Task: estimate the r2SCAN meta-GGA result for B_Be in bromellite (beryllia) (charge -1).
Answer: Bader charge of Be (mean over 2 atoms 2.7 Å from the defect's centre) 1.72 e, Bader charge of Be (mean over 2 atoms 2.8 Å from the defect's centre) 1.72 e, Bader charge of Be (one atom 3.3 Å from the defect's centre) 1.72 e, Bader charge of Be (mean over 2 atoms 3.4 Å from the defect's centre) 1.72 e and Bader charge of O (mean over 2 atoms 3.6 Å from the defect's centre) -1.72 e

Task: estimate the r2SCAN meta-GGA result for vacancy-mediated Be diffusion in nickel monosilicide (NiSi) [Pnma, #62] (on Si's site, paired with a vacancy of Si, axes b < a < c).
Answer: Bader charge of Be (at the transition state) 1.53 e, magnetic moment of Be (at the transition state) 0 μB, relaxation volume (at the transition state) -5.2 Å³, shortest Be-Ni distance (at the transition state) 2.05 Å and shortest Be-Si distance (at the transition state) 2.15 Å

Q: What does r2SCAN (VASP) give for Be_Au at the (111) CTB in gold (Au) [Fm-3m, #225]?
A: The Bader charge of Be (on the site nearest the fault plane) is 1.5 e, the shortest Be-Au distance (on the site nearest the fault plane) is 2.424 Å, the displacement of Be off its site (on the site nearest the fault plane) is 0.71 Å, the Bader charge of Be (far from the fault) is 1.5 e, the shortest Be-Au distance (far from the fault) is 2.425 Å and the displacement of Be off its site (far from the fault) is 0.73 Å.

Q: What does r2SCAN meta-GGA give for Be_i in nickel disilicide (NiSi2) [Fm-3m, #225]?
A: The Bader charge of Be is 1.59 e, the magnetic moment of Be is 0 μB, the relaxation volume is 10.1 Å³, the shortest Be-Si distance is 2.11 Å and the shortest Be-Ni distance is 2.35 Å.

Q: What does r2SCAN meta-GGA give for Be_Ga–Li_i in cubic gallium(III) arsenide (charge 0, atom: Be with 4 As at 2.24 to 2.35 Å and 1 Li at 2.41 Å, part of the defect)?
A: The Bader charge of Be (ground state) is 1.52 e.

Q: What does r2SCAN meta-GGA give for Be_Nb in niobium diboride (NbB2) [P6/mmm, #191]?
A: The Bader charge of Be is 1.68 e, the magnetic moment of Be is 0 μB, the relaxation volume is -3.0 Å³, the shortest Be-B distance is 2.05 Å and the shortest Be-Nb distance is 2.50 Å.